DFT results

[HSE06@PBE] GaS, two-dimensional structure, -0.5% uniaxial strain in its plane, at right angles to a shortest lattice vector: computed band gap = 3.25 eV
[GGA-PBEsol] ordered Hf0.5Zr0.5 (P-6m2, #187), +3% biaxial strain in the (0001) plane: computed band gap = 0.00 eV
[GW (G₀W₀@PBE)] layered alpha-LiAlO2: computed band gap = 9.28 eV
[vdW-DF-cx] HfSn3O8 (Pmm2, #25): computed band gap = 1.28 eV
[PBEsol+U] ScCu2GaO4 (P-3m1), +1.5% biaxial strain in the (0001) plane: computed band gap = 0.91 eV
[HSE06@PBE] K2NiF4-type Ca2SiO4, +1% biaxial strain in the (110) plane: computed band gap = 6.38 eV
[GGA-PBE] δ-NbH2: computed band gap = 0.00 eV
[HSE06@PBE] cubic KNbO3: computed band gap = 3.40 eV
[GGA-PBEsol] InAl2N3 (Cmc2_1, #36): computed band gap = 2.25 eV
[HSE06] HgS (P6_3mc, #186): computed band gap = 0.43 eV; vs measured: HgS (α (cinnabar, hexagonal), P3121): band gap = 2.0 eV
[LAK] SrAl2ZrO6 (P4/mmm, #123), at 8 GPa: computed band gap = 2.24 eV
[GGA-PBEsol] MgHgZnS3 (P3m1, #156): computed band gap = 0.00 eV
[GGA-PBEsol] CdZnO2 (P-4m2), +2.4% biaxial strain in the (001) plane: computed band gap = 0.00 eV
[LDA] Ge2Bi2Te5 (Cm, #8), -2% biaxial strain in the (010) plane (remark: doubtful): computed band gap = 0.00 eV
[r²SCAN0] ordered Sc0.75In0.25N (Cmmm, #65): computed band gap = 2.87 eV
[HSE06] TiSiO4 (F-43m, #216): computed band gap = 5.87 eV